First-principles data

formula & symmetry & method & result \\
\hline
triclinic Mg₂MnN₃ & P1̄, No. 2 & r2SCAN & net magnetization 0.00 μB/atom \\
In2Al3N4Sb & Imm2 & MS1 & average volume per atom 15.1 Å³ per atom \\